Computed values

## 2H beta-CuCNS
AM05 results
average high-frequency dielectric constant: 4.778
direction-averaged n(0): 2.186
signed birefringence (nε − nω): 0.558

## rutile TiO2 in P42/mnm, +1.8% shear strain between [110] and [001]
r2SCAN results
average high-frequency dielectric constant: 7.000
direction-averaged n(0): 2.646
lab value: unstrained TiO2 (rutile, P42/mnm): electronic permittivity = 7.37 (weighted mean over directions), refractive index = 2.62 (smaller of the two principal indices)

## Na₂Be₂AsP in C2/m
r2SCAN results
average high-frequency dielectric constant: 6.798
direction-averaged n(0): 2.607

## CsNbTeO₆ in P312
AM05 results
average high-frequency dielectric constant: 3.457
direction-averaged n(0): 1.859
signed birefringence (nε − nω): -0.371

## Ge₄S₅O₃ in P1
r2SCAN results
average high-frequency dielectric constant: 4.464
direction-averaged n(0): 2.113

## KIn₃F₄ in Pm
PBEsol results
average high-frequency dielectric constant: 5.893
direction-averaged n(0): 2.428

## Al₂Te₅ in I4/m
PBEsol results
average high-frequency dielectric constant: 14.14
direction-averaged n(0): 3.760

## RbSnInCl₆ in P312
PBEsol results
average high-frequency dielectric constant: 3.061
direction-averaged n(0): 1.750